compound & space group & method & average volume per atom [Å³/atom] \\
\hline
CdBeGe$_{2}$As$_{4}$ & #121 & DFT-PBEsol & 22 \\